Calculations on a Si dangling bond (backed by three O) with P in place of the Si near the interface of SiO2 on Si0.75Ge0.25(001) strained to Si (3.6 Å into the amorphous SiO2 from interface 2) with HISS (remark: one site in one model; not checked against measurements) yield a passivation reaction energy (negative if exothermic) exchanging atoms with black P and Si (Fermi level at mid-gap of Si0.75Ge0.25) of 1.01 eV.